ωB97M-V/SMD//B3LYP-D4 gives intermediate 2 for HF2⁻/NH4⁺ cleavage of the W–O bond in WO2(OH)–OWO2OH, a cluster model of WO3, in water (3 further explicit waters, etchant at 1 mol/L, its parts already together, a path on which the metal first binds the new group; at this point: with the bond whole and a new group other than water on the metal) a W–O(leaving group) Wiberg bond index of 0.81.

r2SCAN molecular dynamics gives one impact of a neutral 50 eV Ar atom on β-Si3N4(0001) with 6.0 NH2 and 6.0 NH per nm², after adding 2.7 HCl per nm² (incident along the normal, on a line that passes 1.67 Å from Cl 1.9 Å above the top and 1.51 Å from H 0.5 Å above the top, slab at 0 K, depths below the host's highest atom, negative above it) (remark: one trajectory, not a mean) a potential energy gain after 26.7 fs of 2.06 eV, a potential energy gain after 31.2 fs of 2.14 eV, a potential energy gain after 42.1 fs of 12.55 eV, a potential energy gain after 62.7 fs of 27.51 eV, a potential energy gain after 146.9 fs of 29.18 eV and a potential energy gain after 268.5 fs of 21.96 eV.

LAK on r2SCAN geometries gives an In atom (bonded to 6 O; 2.61 Å from the defect) at interstitial H (charge +1; as a hydroxyl; nearest metals Ga at 2.4 Å, In at 2.6 Å, In at 2.6 Å, In at 2.7 Å and In at 2.9 Å) in amorphous In-Ga-O with In:Ga = 1:1 (remark: such values missed their lab check, which had only other elements; a learned potential made the glass) a C_Q (e²qQ/h) of ¹¹⁵In of 146 MHz.

r2SCAN on HSE06 geometries gives a Ga vacancy complexed with a Sn substitutional on Ga in β-gallium oxide (charge 0, spin 1, on the Ga site with 4 O at a mean 1.84 Å and the Ga site with 4 O at a mean 1.84 Å, about C2h symmetry, nucleus: O with 4 Ga at 1.88 to 2.10 Å, 2.77 Å from the atom with the most spin, mean of 4 alike) (remark: in a test radical the isotropic part was over 25% off the all-electron value) an isotropic ¹⁷O hyperfine constant A_iso of -2.33 MHz and a ¹⁷O anisotropic HFCC A_aniso (A∥ = A_iso + 2A_aniso) of -2.79 MHz.

harmonic transition-state theory on optB88-vdW//rev-vdW-DF2 gives the dissociation of adsorbed TiBr4 into adsorbed TiBr3 and Br on the Si-terminated C54-TiSi2(111) surface precovered with 3.7 N(CH3)2/nm² (cell cross-section 1.36 nm^2) (remark: the same calculation in rev-vdW-DF2 missed its lab check on clean surfaces' barriers; the surface itself rearranges; the layer rearranges into a higher form than its reference, and a lower one may exist; the barrier may be far too high, as the top wasn't joined to the reactant; no saddle, as the path falls straight to the products; may be too fast, as any rise to the separated fragments isn't counted) a log10 γ (reaction probability per gas-phase collision with the surface, no blocking by the layer, 300 °C) of -8.3.

r2SCAN on HSE06 geometries predicts that an Y substitutional on La complexed with an Y substitutional on La in hexagonal lanthanum oxide (#164) (charge +1, spin 1/2, about Cs symmetry, nucleus: La with 7 O at 2.31 to 3.07 Å, 3.07 Å from the atom with the most spin, mean of 2 alike) (remark: the isotropic part lacks core polarization) has an isotropic HFCC for lanthanum-139 of -3.85 MHz and an axial component T of the ¹³⁹La A-tensor (A∥ = a_iso + 2T) of 4.00 MHz.

TASK gives Ga_Hf near the a-HfO2/a-In3GaZn2O8 interface (6-coordinated site (all O) in amorphous HfO2, 1.2 Å away from interface 2) (remark: one site in one model; involves a charge at which the stack's own anions bond to each other; the same calculation in HSE06 missed its lab check) a defect level (+1/-1) above EV of a-In3GaZn2O8 of 0.57 eV.

rev-vdW-DF2 predicts that CH3O adsorbed on the (100) facet of NiAl with Al as the terminating layer has a total net Bader charge summed over the adsorbate atoms of -0.96 e, a Δφ on adsorption at 1.0 nm² per adsorbate of -0.44 eV and a highest harmonic vibrational frequency of the adsorbate of 3015 cm^-1.

HSE06 hybrid DFT predicts that a C substitutional on N complexed with a C substitutional on N in AlN (aluminum nitride) (charge +3, spin 1/2, about Cs symmetry, nucleus: C with 1 C at 1.34 Å and 2 Al at 2.05 to 2.24 Å, part of the defect and with the most spin) has an A_iso(¹³C) of 24.1 MHz, a dipolar ¹³C hyperfine coupling constant T (A∥ = a_iso + 2T) of 31.0 MHz, a local spin population from Voronoi analysis of 0.334 electrons, a PAW-sphere s spin population of the atom of 0.009 electrons and a local p-channel spin population (PAW-sphere projection) of 0.158 electrons.

PBEsol (partly with r2SCAN force constants) + T-matrix and Boltzmann transport predicts that an Er substitutional on Si in 4H-silicon carbide (4H structure, k site of the Si sublattice, defect charge +1, 2 unpaired spins, 1E20 defects/cm3, scattering by free electrons and holes omitted) (remark: the same calculation in r2SCAN missed its lab check on dopants that give free carriers; the defect's scattering is probably a little low; leaves out scattering by the defect's spin or reorientation; rough, as its electronic state depends on the k-points; sensitive to a small gap between the defect's levels) has a mean defect-induced phonon scattering rate at 2 THz of 29 ns⁻¹, a mean defect-induced phonon scattering rate at 3 THz of 350 ns⁻¹, a mean defect-induced phonon scattering rate at 4 THz of 53 ns⁻¹, a mean defect-induced phonon scattering rate at 6 THz of 52 ns⁻¹, a mean defect-induced phonon scattering rate at 8 THz of 100 ns⁻¹ and a mean defect-induced phonon scattering rate at 12 THz of 120 ns⁻¹.

harmonic transition-state theory on r2SCAN+rVV10//rev-vdW-DF2 gives the reaction CH3OH* → CH3* + OH* on Mo(321) precovered with 7.2 Cl per nm² (1.11 nm² cell) (remark: the same calculation in rev-vdW-DF2 missed its lab check on clean surfaces' barriers; any barrier to entering the layer is left out) a log10 γ (reaction probability per gas-phase collision with the surface, no blocking by the layer, 300 °C) of -1.1.

DD-PBE0 on HSE06 geometries predicts that a substitutional Sb atom complexed with a substitutional Au atom in Si (silicon) (charge 0, spin 1, about C3v symmetry, nucleus: Si with 4 Si at 2.36 Å, 7.69 Å from the atom with the most spin, mean of 6 alike) (remark: the ground state is unsure; the isotropic part lacks core polarization) has a Fermi-contact hyperfine coupling a for silicon-29 of -3.67 MHz and a ²⁹Si anisotropic hyperfine parameter b (with A∥ = a + 2b) of -1.02 MHz.

optB88-vdW//rev-vdW-DF2 gives RuCl3 adsorbed on Al/Ru-terminated RuAl(110) (remark: the same calculation in rev-vdW-DF2 missed its lab check; some starts fell apart, so it may be short-lived) an adsorbate binding energy (negative = attractive) of -4.85 eV and a formation energy w.r.t. Ru(s) + HCl(g) + H2(g) of -2.41 eV.

r2SCAN+rVV10 predicts that a short-circuited IrAl(110)/HfO2(001)/IrAl(110) capacitor with a ferroelectric Pca2_1 film (8 cation planes thick, CsCl-type IrAl strained to fit the film, abrupt single-domain model, polarization counted from cubic fluorite, polarized from bottom to top, with one O moved from the film's outermost layer into the electrode at the top interface, one per 79 Å², neutral cell, planes counted from the interface that the polarization points away from) (remark: not checked against measurements) has an average cation Bader charge in cation layer 7 of 2.65 e and an average cation Bader charge in cation layer 8 of 2.38 e.

rev-vdW-DF2 gives the reaction Al(CH3)* → Al* + CH3* on Al/Rh-terminated RhAl(110) precovered with 4.0 Cl per nm² (cell cross-section 1.01 nm^2) (remark: this method puts whole depositions too far uphill; the layer rearranges into a higher form than its reference, and a lower one may exist; an adsorbed state may be short-lived) a ΔE of reaction with adsorbates at infinite separation of 1.43 eV.

LAK on r2SCAN geometries predicts that an O atom (bonded to 1 Ga and 2 Zn; 3.78 Å from the defect) at interstitial H (charge -1; as H on metal; nearest metals Zn at 1.6 Å, Zn at 1.7 Å, Zn at 2.7 Å, Zn at 2.9 Å and Zn at 3.0 Å) in amorphous Ga-Zn-O with Ga:Zn = 1:5 (remark: such values missed their lab check; a learned potential made the glass; usually not the lowest form at this charge; includes a lasting rearrangement of the glass) has a ¹⁷O quadrupolar coupling constant C_Q of 5.02 MHz.

optB88-vdW//rev-vdW-DF2 gives the reaction AlI3* → AlI2* + I* on Al-terminated Ni2Al3(10-11) (remark: the same calculation in rev-vdW-DF2 missed its lab check; it probably has a faster way to split) an ETS − EIS, with the adsorbed reactant as initial state of 0.26 eV and a transition-state energy relative to the gas-phase reactant of -2.76 eV.

r2SCAN+rVV10 predicts that HBr adsorbed on GaAs(110), with one OH on each top Ga and one H on each top As (coverage 0.74 per nm², intact) (remark: the surface is metastable, as it has a lower form; at best metastable, as a reacted form is lower in r2SCAN+rVV10) has a q_ads (Bader, net) of 0.01 e and a vacuum level shift ΔE_vac due to adsorption of -0.15 eV.

r2SCAN meta-GGA predicts that GaN in the flat-layer P6_3/mmc-type hexagonal structure (planarity imposed), with Li on 2.08% and Ti on 4.17% of cation sites (fully relaxed Ga45Ti2LiN48 supercell, one special quasi-random structure) (remark: not checked against measurements) has a ΔE relative to wurtzite of 425.2 meV per formula unit.

r2SCAN meta-GGA predicts that P on Hf's site in amorphous Hf41Si11N48 (mean over sites) (remark: not checked against measurements; a learned potential made the glass) has a substitutional formation energy referenced to bulk P and bulk Hf of 2.97 eV.

PBEsol on r2SCAN geometries gives an Zr atom inserted into amorphous TiB2 (initially placed in the largest voids and relaxed, averaged over sites) (remark: the same calculation in r2SCAN missed its lab check; a learned potential made the glass; an estimate, as the glass settled further at some sites; single hops understate the barrier to diffusion) a transition-state solution energy for the easiest hop, relative to bulk zirconium of 2.46 eV.

PBE0-D3(BJ)/SMD//B3LYP-D4 predicts that Ge–Ge bond rupture on HF2⁻ attack in aqueous medium (germanium represented by the cluster Ge(GeH3)(OH)2–GeH3) (A-type (associative) path, +1 explicit H2O, 1 M etchant) (remark: this method missed its lab check; with so few waters the barrier may be far off; ωB97M-V's barriers for Ge and SiGe are far above those from measured etch rates) has a ΔG‡ at 25 °C (maximum rise in G from the reactants or any prior minimum) of 112.9 kJ mol⁻¹ and a log10 k (Eyring, per bond, k in s⁻¹, 25 °C, 1 M etchant) of -7.0.

PW6B95-D3(BJ)//ωB97X-D3(BJ) predicts that the gas-phase conversion of Sn(CH3)3(NH2) to Sn(CH3)2(NH2)2 via protonolysis by NH3 with release of CH4 has a reaction enthalpy ΔHr (298 K) of -26.4 kJ mol⁻¹.

LAK on r2SCAN geometries gives an O atom (bonded to 2 In and 2 Zn at 2.00 to 2.45 Å) in amorphous In-Zn-O with In:Zn = 1:1 (pristine, quenched model 7) (remark: such values missed their lab check; a learned potential made the glass) a ¹⁷O quadrupolar coupling constant C_Q of 5.00 MHz.